DFT results

r²SCAN gives Ba3Nb2NpO9 (P-3m1) a NN Nb–O separation of 2.04 angstrom, a NN Np–O separation of 2.22 angstrom and a NN Ba–O separation of 2.94 angstrom. r²SCAN+rVV10 shifted to the HSE06 gap predicts that I2In (Pnna) has a long-wavelength limit of the optical refractive index n_∞ of 2.26, a high-frequency dielectric constant of 5.12, a refractive index at 589 nm of 2.44, an optical birefringence (λ → ∞) of 0.040, a birefringence at 589 nm of 0.042 and an E_onset (direct absorption, α = 1/μm) of 2.73 eV. r²SCAN predicts that ordered Hf0.75Ti0.25Al2 (R3m) has a density of electronic states at ε_F of 0.23 per eV per atom. r²SCAN+rVV10 gives Br4Cu2KTl (I222) a ⟨V_Bader⟩(K) of 21.0 Å^3, a ⟨V_Bader⟩(Tl) of 30.1 Å^3, a ⟨V_Bader⟩(Cu) of 18.2 Å^3 and a ⟨V_Bader⟩(Br) of 35.6 Å^3. r²SCAN+rVV10 gives Tl3PmDy2S6 (C2/m) an average net Bader charge per Tl atom of 0.61 e, an average net Bader charge per Pm atom of 1.94 e, an average net Bader charge per Dy atom of 1.95 e and an average net Bader charge per S atom of -1.28 e. r²SCAN+rVV10 predicts that IO2Pa (Cmcm) has a density-of-states mass m_d* for holes of 4.5 mₑ, a N_v at 300 K of 2.4e+20 per cm³ and a splitting of the top two valence bands of 0.00 eV. r²SCAN+rVV10 gives La6Mg2ON (Fm-3m) a L* of 84, a CIELAB red-green coordinate a* of -3, a CIE b* of 6 and a colour coordinate C* (CIELAB) of 6. r²SCAN gives LaTi4Se8 (R-3m) a 5d orbital population per La atom (occupied states) of 1.8, a 4f orbital population per La atom (occupied states) of 0.2, an E_F-referenced center of mass of the occupied La 4f partial DOS of -2.52 eV, a 3d orbital population per Ti atom (occupied states) of 2.7, an E_F-referenced center of mass of the occupied Ti 3d partial DOS of -2.82 eV and a 4p orbital population per Se atom (occupied states) of 4.6. r²SCAN predicts that Mg2Ag3Zn (Cmmm) has a NN Ag–Zn separation of 2.72 angstrom and a NN Mg–Ag separation of 2.79 angstrom. r²SCAN predicts that Li6OsN4 (P42/nmc) has a spacing between the uppermost valence band and the next one of like spin of 0.00 eV. r²SCAN+U gives In2MnO6Tl (P1) an absolute local spin moment on Mn including SOC of 3.38 μB. r²SCAN gives SrLa3Rh4O12 (Pm) an E_form of -2.3 eV/atom.